HSE06 run on Pd3CuGa2 (No. 72) finished: density of states N(E) averaged over approximately EF ± 0.4 eV = 0.213 states/eV per atom
r²SCAN run on BaAg2Al (P63/mmc), (10-10) surface, 11.9 Å film finished: work function = 2.83 eV